| Compound | System | Method | Remark | N↑ − N↓ summed over all La atoms [electrons] | N↑ − N↓ summed over all O atoms [electrons] | N↑ − N↓ summed over all Si atoms [electrons] |
|---|---|---|---|---|---|---|
| A-La2O3 | point defect Si_La, charge 0, spin 1/2, about Cs symmetry | DD-PBE0 on HSE06 geometries | this charge is never the stable one; probably depends on the cell's size | 0.54 | 0.45 | 0.00 |